Calculated properties

## ScNiP [Pnma], r2SCAN structure, axes b < a < c
r²SCAN + Boltzmann transport with a constant mean free path results
remark: not checked against measurements; its Fermi surface is small, so slight doping could change this greatly
transverse ordinary magnetoresistance Δρ/ρ_0 (three-axis mean, B × mean free path = 100 T·nm): 7.2 %
transverse ordinary magnetoresistance Δρ/ρ_0 (three-axis mean, B × mean free path = 1000 T·nm): 230 %
three-axis-averaged longitudinal orbital magnetoresistance at Bλ = 100 T·nm: 1.4 %
three-axis-averaged longitudinal orbital magnetoresistance at Bλ = 1000 T·nm: 19 %

## HfRh [No. 221], geometry optimized at the r²SCAN level
r²SCAN with spin–orbit coupling + Boltzmann transport with a constant mean free path results
remark: not checked against measurements; the lattice has imaginary phonons at 295 K in one or more functionals
transverse ordinary magnetoresistance Δρ/ρ_0 (three-axis mean, B × mean free path = 100 T·nm): 0.59 %
transverse ordinary magnetoresistance Δρ/ρ_0 (three-axis mean, B × mean free path = 1000 T·nm): 20 %
three-axis-averaged longitudinal orbital magnetoresistance at Bλ = 100 T·nm: 0.23 %
three-axis-averaged longitudinal orbital magnetoresistance at Bλ = 1000 T·nm: 8.6 %

## Li3Au [No. 225], geometry optimized at the r²SCAN level
r²SCAN + Boltzmann transport with a constant mean free path results
remark: not checked against measurements; the lattice has imaginary phonons at 295 K in one or more functionals
transverse ordinary magnetoresistance Δρ/ρ_0 (three-axis mean, B × mean free path = 100 T·nm): 0.64 %
transverse ordinary magnetoresistance Δρ/ρ_0 (three-axis mean, B × mean free path = 1000 T·nm): 21 %
three-axis-averaged longitudinal orbital magnetoresistance at Bλ = 100 T·nm: 0.19 %
three-axis-averaged longitudinal orbital magnetoresistance at Bλ = 1000 T·nm: 9.8 %

## YRu2P2 [No. 139], geometry optimized at the r²SCAN level
HSE06 + Boltzmann transport with a constant mean free path results
remark: not checked against measurements
transverse ordinary magnetoresistance Δρ/ρ_0 (three-axis mean, B × mean free path = 100 T·nm): 0.44 %
transverse ordinary magnetoresistance Δρ/ρ_0 (three-axis mean, B × mean free path = 1000 T·nm): 15 %
three-axis-averaged longitudinal orbital magnetoresistance at Bλ = 100 T·nm: 0.24 %
three-axis-averaged longitudinal orbital magnetoresistance at Bλ = 1000 T·nm: 10 %

## skutterudite BaRu4Sb12, geometry optimized at the r²SCAN level
r²SCAN with spin–orbit coupling + Boltzmann transport with a constant mean free path results
remark: not checked against measurements
transverse ordinary magnetoresistance Δρ/ρ_0 (three-axis mean, B × mean free path = 100 T·nm): 2.8 %
transverse ordinary magnetoresistance Δρ/ρ_0 (three-axis mean, B × mean free path = 1000 T·nm): 71 %
three-axis-averaged longitudinal orbital magnetoresistance at Bλ = 100 T·nm: 0.99 %
three-axis-averaged longitudinal orbital magnetoresistance at Bλ = 1000 T·nm: 15 %

## Hf2GaSb3 [No. 115], geometry optimized at the r²SCAN level
HSE06 + Boltzmann transport with a constant mean free path results
remark: not checked against measurements
transverse ordinary magnetoresistance Δρ/ρ_0 (three-axis mean, B × mean free path = 100 T·nm): 0.99 %
transverse ordinary magnetoresistance Δρ/ρ_0 (three-axis mean, B × mean free path = 1000 T·nm): 48 %
three-axis-averaged longitudinal orbital magnetoresistance at Bλ = 100 T·nm: 0.32 %
three-axis-averaged longitudinal orbital magnetoresistance at Bλ = 1000 T·nm: 13 %

## CaPb3 [No. 221], geometry optimized at the r²SCAN level
PBEsol + Boltzmann transport with a constant mean free path results
remark: not checked against measurements; the lattice has imaginary phonons at 295 K in one or more functionals
transverse ordinary magnetoresistance Δρ/ρ_0 (three-axis mean, B × mean free path = 100 T·nm): 6.9 %
transverse ordinary magnetoresistance Δρ/ρ_0 (three-axis mean, B × mean free path = 1000 T·nm): 140 %
three-axis-averaged longitudinal orbital magnetoresistance at Bλ = 100 T·nm: 2.4 %
three-axis-averaged longitudinal orbital magnetoresistance at Bλ = 1000 T·nm: 21 %

## epsilon-zirconium dihydride, geometry optimized at the r²SCAN level
HSE06 + Boltzmann transport with a constant mean free path results
remark: not checked against measurements
transverse ordinary magnetoresistance Δρ/ρ_0 (three-axis mean, B × mean free path = 100 T·nm): 1.6 %
transverse ordinary magnetoresistance Δρ/ρ_0 (three-axis mean, B × mean free path = 1000 T·nm): 72 %
three-axis-averaged longitudinal orbital magnetoresistance at Bλ = 100 T·nm: 0.84 %
three-axis-averaged longitudinal orbital magnetoresistance at Bλ = 1000 T·nm: 25 %

## Lu2Cu2In [P4/mbm], r2SCAN structure
LAK + Boltzmann transport with a constant mean free path results
remark: not checked against measurements
transverse ordinary magnetoresistance Δρ/ρ_0 (three-axis mean, B × mean free path = 100 T·nm): 3.0 %
transverse ordinary magnetoresistance Δρ/ρ_0 (three-axis mean, B × mean free path = 1000 T·nm): 45 %
three-axis-averaged longitudinal orbital magnetoresistance at Bλ = 100 T·nm: 1.1 %
three-axis-averaged longitudinal orbital magnetoresistance at Bλ = 1000 T·nm: 16 %

## Sc3OsC4 [No. 71], r2SCAN-relaxed structure, a < b < c
LAK + Boltzmann transport with a constant mean free path results
remark: not checked against measurements
transverse ordinary magnetoresistance Δρ/ρ_0 (three-axis mean, B × mean free path = 100 T·nm): 0.55 %
transverse ordinary magnetoresistance Δρ/ρ_0 (three-axis mean, B × mean free path = 1000 T·nm): 31 %
three-axis-averaged longitudinal orbital magnetoresistance at Bλ = 100 T·nm: 0.11 %
three-axis-averaged longitudinal orbital magnetoresistance at Bλ = 1000 T·nm: 4.4 %

## tungsten aluminum boride MAB phase, relaxed using the r2SCAN functional, c the shortest axis and b the longest
r²SCAN + Boltzmann transport with a constant mean free path results
remark: not checked against measurements
transverse ordinary magnetoresistance Δρ/ρ_0 (three-axis mean, B × mean free path = 100 T·nm): 2.7 %
transverse ordinary magnetoresistance Δρ/ρ_0 (three-axis mean, B × mean free path = 1000 T·nm): 71 %
three-axis-averaged longitudinal orbital magnetoresistance at Bλ = 100 T·nm: 1.3 %
three-axis-averaged longitudinal orbital magnetoresistance at Bλ = 1000 T·nm: 23 %

## LiPtGa2 [No. 225], geometry optimized at the r²SCAN level
LAK + Boltzmann transport with a constant mean free path results
remark: not checked against measurements
transverse ordinary magnetoresistance Δρ/ρ_0 (three-axis mean, B × mean free path = 100 T·nm): 0.97 %
transverse ordinary magnetoresistance Δρ/ρ_0 (three-axis mean, B × mean free path = 1000 T·nm): 25 %
three-axis-averaged longitudinal orbital magnetoresistance at Bλ = 100 T·nm: 0.73 %
three-axis-averaged longitudinal orbital magnetoresistance at Bλ = 1000 T·nm: 19 %